* Al2 La1 O6 Sc1 [P3̄m1, no. 164], +0.5% uniaxial deformation along [112̄0]: PBE0 calculated band gap 5.82 eV
* Cd2 Mg1 S2 Se1 [I4mm, no. 107]: HSE06 calculated band gap 1.05 eV
* As2 Bi4 S3 [P3̄m1, no. 164]: LDA calculated smallest direct gap 0.648 eV
* HgMg2ZnTe4 [Pmm2]: r2SCAN formation energy -0.70 eV per atom